Calculated properties

- Ga vacancy near the GaN(0001)/HfO2 interface, GaN (0001) Ga-face against HfO2, interface 1, 6.1 Å into GaN, site bonded to 4 N: TASK (remark: one site in one model; a broken-symmetry spin state; the same calculation in HSE06 missed its lab check) effective correlation energy U (charge 0) 0.80 eV
- Ga vacancy point defect near the junction of GaN(0001) and Al0.5Ga0.5N lattice-coherent with it in the plane, in Al0.5Ga0.5N, 1.6 Å from interface 1 (GaN (0001), Ga face, against Al0.5Ga0.5N), 4 N first neighbours: TASK (remark: one site in one model; the same calculation in HSE06 missed its lab check) effective correlation energy U (charge -1) 0.42 eV, effective correlation energy U (charge -2) 0.41 eV
- Si on Hf's site near the interface of monoclinic HfO2(001) on amorphous SiO2, 3.9 Å into the monoclinic HfO2 from interface 1, at a site bonded to 7 O: HISS (remark: one site in one model; the same calculation in HSE06 missed its lab check) effective correlation energy U (charge -1) 0.06 eV
- interstitial O near the interface of amorphous HfO2 on amorphous Al2O3, 1.5 Å into the amorphous Al2O3 from interface 1, bonded to 2 O at charge +2, bonded to 2 Al + 1 Hf at charge -2: HISS (remark: one site in one model; not converged with the cell's size; the same calculation in HSE06 missed its lab check) effective correlation energy U (charge 0) 2.91 eV, effective correlation energy U (charge -1) -1.79 eV
- Zn on Al's site near the interface of amorphous Al2O3 on amorphous In3GaZn2O8, 1.3 Å into the amorphous Al2O3 from interface 1, at a site bonded to 4 O: HISS (remark: one site in one model; includes a wider rearrangement of the stack; involves a charge at which the stack's own anions bond to each other; the same calculation in HSE06 missed its lab check) effective correlation energy U (charge 0) -0.79 eV
- Al2SiO5/GaN(0001) interface with a nearby oxygen vacancy, 2.5 Å into a-Al2SiO5 from interface 2, N-face GaN(000-1)/a-Al2SiO5, site bonded to 1 Al and 1 Si: HISS (remark: one site in one model; a nearby site is lower; a lower state of another sort isn't counted; not converged with the cell's size; a lower structure may be missing; the same calculation in HSE06 missed its lab check) effective correlation energy U (charge +1) -0.41 eV
- interstitial H atom close to the interface between SiO2 and Si(001) (model no. 2), depth 1.4 Å in Si (interface 1), bonded to 2 Si in charge state +1 and to 1 Si in charge state -1: HSE06 (remark: one site in one model; includes a wider rearrangement of the stack; this method missed its lab check) effective correlation energy U (charge 0) 0.35 eV
- amorphous gallium zinc oxide (Ga:Zn = 1:2 in atomic ratio) with interstitial oxygen, at a site where it rests at charge 0 as a peroxide ion, with O bonded to Zn at 1.97 Å, Zn at 2.04 Å, Zn at 2.20 Å, and O bonded to Zn at 2.01 Å, Ga at 2.20 Å, Zn at 2.50 Å: HISS (remark: a learned potential made the glass; not checked against measurements, and a related check on crystals missed; a single hole may be bound too weakly; one site in one model) effective correlation energy U -0.85 eV
- interstitial O near the interface of SiO2 on the polar faces of 4H-SiC, 2.2 Å into the 4H-SiC from interface 2, the C face, (000-1), of 4H-SiC against SiO2, bonded to 3 Si at charge +2, bonded to 1 C + 2 Si at charge -2: TASK (remark: one site in one model; involves a charge that breaks a bond of the interface's own; the same calculation in HSE06 missed its lab check) effective correlation energy U (charge -1) 0.19 eV
- O interstitial near the interfaces of a HfO2/SiO2/Si(110) gate stack, 1.1 Å into the amorphous HfO2 from interface 3, the second interface of SiO2 with HfO2, bonded to 3 Hf + 1 O at charge 0, bonded to 2 Hf at charge -2: r²SCAN (remark: one site in one model; its depth differs with its charge; the same calculation in HSE06 missed its lab check) effective correlation energy U (charge -1) 0.06 eV
- interstitial oxygen in amorphous indium gallium zinc oxide (In:Ga:Zn = 1:2:1), at a site where it rests at charge 0 as a peroxide ion, with O bonded to In at 2.11 Å, Zn at 2.11 Å, and O bonded to Ga at 1.85 Å, In at 2.32 Å: DD-PBE0 (remark: a learned potential made the glass; not checked against measurements, and a related check on crystals missed; a single hole may be bound too weakly; one site in one model) effective correlation energy U -0.32 eV
- N vacancy in the near-interface region of SiO2 on polar-face Al0.25Ga0.75N, 3.9 Å into the Al0.25Ga0.75N from interface 1, the metal face, (0001), of Al0.25Ga0.75N against SiO2, at a site bonded to 2 Al + 2 Ga: TASK (remark: one site in one model; includes a wider rearrangement of the stack; the same calculation in HSE06 missed its lab check) effective correlation energy U (charge +1) 2.83 eV, effective correlation energy U (charge 0) 0.27 eV